Simulation summary

ordered InSe$_{0.5}$S$_{0.5}$, sheet, biaxial strain ε$_∥$ = +0.5% / PBE+D4 / direction-averaged hole mass m$_h$ (harmonic mean): 4.059 m_e / E$_{strained}$ − E$_{unstrained}$: 0.354 meV per atom / average in-plane stress (tensile positive): 0.363 N/m
Re1 S1 Se1 in P$\bar{1}$, -1% (001) biaxial strain / PBE+D3(BJ) / direction-averaged hole mass m$_h$ (harmonic mean): 0.980 m_e / E$_{strained}$ − E$_{unstrained}$: 3.340 meV per atom / mean in-plane normal stress in the tension-positive convention: -2.808 GPa